Formula & Case & Method & Remark & Result \\
\hline
substitutional zinc (Zn_Al) near the interface in an amorphous Al2O3-on-In3GaZn2O8 stack, both layers amorphous & 1.3 Å into the amorphous Al2O3 from interface 1, at a site bonded to 4 O & hybrid DFT (HSE06) & one site in one model; a metastable level; the glass itself may hold the carrier; this method missed its lab check & thermodynamic transition level ε(0/-1) relative to the valence band maximum of amorphous In3GaZn2O8 0.91 eV; (0/-1) charge transition level below the CBM of amorphous In3GaZn2O8 1.36 eV; thermodynamic transition level ε(0/-1) relative to the valence band maximum of amorphous Al2O3 0.79 eV; (0/-1) charge transition level below the CBM of amorphous Al2O3 4.64 eV \\
interstitial O near the interface of amorphous HfO2 on amorphous In3GaZn2O8 & 5.1 Å into the amorphous HfO2 from interface 1, bonded to 2 Hf + 1 O at charge 0, bonded to 3 Hf at charge -2 & HISS & one site in one model; a metastable level in HSE06; includes a wider rearrangement of the stack; the same calculation in HSE06 missed its lab check & thermodynamic transition level ε(0/-1) relative to the valence band maximum of amorphous In3GaZn2O8 1.84 eV; thermodynamic transition level ε(-1/-2) relative to the valence band maximum of amorphous In3GaZn2O8 1.35 eV \\